DFT results

Calculations on AlCl3* on Al/Sc-terminated Al3Sc(111) precovered with 5.2 I*/nm² (1.16 nm² cell) with rev-vdW-DF2 (remark: this method missed its lab check on clean surfaces; it binds differently on the clean surface) yield a change in adsorbate binding energy from the clean surface (positive = weakened, negative = strengthened) of 0.82 eV.
Calculations on Ru(cyclo[CH2CHCHCHCHCH])/Ru(10-15) with a preadsorbed O coverage of 11.8 atoms nm⁻² (1.35 nm² cell) with r²SCAN+rVV10//rev-vdW-DF2 (remark: the same calculation in rev-vdW-DF2 missed its lab check on clean surfaces; the layer rearranges into a higher form than its reference, and a lower one may exist; an adsorbate's ring lies on the surface, and has nearly left its metal; the search may have missed a lower arrangement of the layer; it binds differently on the clean surface) yield a change in adsorbate binding energy from the clean surface (positive = weakened, negative = strengthened) of 1.63 eV.
With RPBE//rev-vdW-DF2, we obtain for adsorbed Si2H6 on the silicon-terminated (10-12) surface of NbSi2 already bearing 7.8 CH3 per square nanometer (1.53 nm² cell) (remark: the same calculation in rev-vdW-DF2 missed its lab check on clean surfaces; the surface itself rearranges; an adsorbed state may be short-lived; it may split as it lands; may include a further rebuilding of the surface; it binds differently on the clean surface) a change in adsorbate binding energy from the clean surface (positive = weakened, negative = strengthened) of 0.28 eV.
Calculations on HCHO adsorbed on Ir(111) already carrying 2.9 CH2CHCH2 adsorbates per square nanometre (1.03 nm² cell) with optB88-vdW//rev-vdW-DF2 (remark: the same calculation in rev-vdW-DF2 missed its lab check on clean surfaces; an adsorbed state may be short-lived) yield a change in adsorbate binding energy from the clean surface (positive = weakened, negative = strengthened) of 0.05 eV.
Calculations on N2H4 adsorbed on Mo(321) already carrying 3.0 (CH3)3CN adsorbates per square nanometre (1.67 nm² cell) with optB88-vdW//rev-vdW-DF2 (remark: the same calculation in rev-vdW-DF2 missed its lab check on clean surfaces; the layer has a lower arrangement that the search missed; the search may have missed a lower arrangement of the layer; the clean surface's cell may differ in width) yield a change in adsorbate binding energy from the clean surface (positive = weakened, negative = strengthened) of 0.23 eV.
Calculations on adsorbed SiH3SiHSiH3 on the silicon-terminated (110) surface of Mo3Si already bearing 3.7 PF3 per square nanometer (1.35 nm² cell) with RPBE//rev-vdW-DF2 (remark: the same calculation in rev-vdW-DF2 missed its lab check on clean surfaces; the layer rearranges into a higher form than its reference, and a lower one may exist; an adsorbate has partly split) yield a change in adsorbate binding energy from the clean surface (positive = weakened, negative = strengthened) of 1.54 eV.
Calculations on adsorbed TaI5 on the silicon-terminated (10-12) surface of TaSi2 already bearing 3.9 N(CH3)2 per square nanometer (1.53 nm² cell) with r²SCAN+rVV10//rev-vdW-DF2 (remark: the same calculation in rev-vdW-DF2 missed its lab check on clean surfaces; an adsorbed state may be short-lived; it may split as it lands; it binds differently on the clean surface) yield a change in adsorbate binding energy from the clean surface (positive = weakened, negative = strengthened) of 1.94 eV.
Calculations on SiH3N(CH3)2 adsorbed on Ru/Si-terminated CsCl-type RuSi(110) precovered with 3.1 PF3 per nm² (0.97 nm² cell) with optB88-vdW//rev-vdW-DF2 (remark: the same calculation in rev-vdW-DF2 missed its lab check on clean surfaces; it may split as it lands) yield a change in adsorbate binding energy from the clean surface (positive = weakened, negative = strengthened) of 0.47 eV.
With RPBE//rev-vdW-DF2, we obtain for atomic Cl adsorbed on Co/Si-terminated CoSi(100) precovered with 2.6 acac per nm² (1.56 nm² cell, acac: acetylacetonate) (remark: the same calculation in rev-vdW-DF2 missed its lab check on clean surfaces; the clean surface's cell may differ in width) a change in adsorbate binding energy from the clean surface (positive = weakened, negative = strengthened) of 0.35 eV.
With optB88-vdW//rev-vdW-DF2, we obtain for Rh(acac)(cod) adsorbed on Rh(211) precovered with 5.6 Al per nm² (1.78 nm² cell, acac: acetylacetonate, cod: 1,5-cyclooctadiene) (remark: the same calculation in rev-vdW-DF2 missed its lab check on clean surfaces; it may split as it lands; the clean surface was searched harder than the layer) a change in adsorbate binding energy from the clean surface (positive = weakened, negative = strengthened) of 0.05 eV.
Calculations on Si2H6 adsorbed on Si-terminated MnP-type RhSi(011) (axes b < a < c) precovered with 4.4 CH2CHCH2 per nm² (1.58 nm² cell) with optB88-vdW//rev-vdW-DF2 (remark: the same calculation in rev-vdW-DF2 missed its lab check on clean surfaces; an adsorbed state may be short-lived; it binds differently on the clean surface) yield a change in adsorbate binding energy from the clean surface (positive = weakened, negative = strengthened) of 0.26 eV.
With RPBE//rev-vdW-DF2, we obtain for Ti(N(CH3)2)4 adsorbed on Si-terminated C54-TiSi2(111) precovered with 13.2 H per nm² (1.82 nm² cell) (remark: the same calculation in rev-vdW-DF2 missed its lab check on clean surfaces; the surface itself rearranges; the layer rearranges into a lower form than its reference; the layer has a lower arrangement that the search missed; the search may have missed a lower arrangement of the layer; may include a further rebuilding of the surface; the clean surface was searched harder than the layer) a change in adsorbate binding energy from the clean surface (positive = weakened, negative = strengthened) of -0.10 eV.